With HSE06, we obtain for a regular Si atom (as a self-trapping site) near the interface of monoclinic HfO2(001) on amorphous SiO2 (0.6 Å from interface 1 in a-SiO2, coordinated by 4 O) (remark: one site in one model; a metastable level; the carrier is trapped on other atoms nearby; this method missed its lab check) a vertical level above valence band of monoclinic HfO2 (charge -1 to 0) of 4.49 eV, a relaxation energy after the vertical transition (charge -1 to 0) of 1.19 eV and a mass-weighted displacement ΔQ between the charge states (0/-1) of 3.4 amu^½ Å.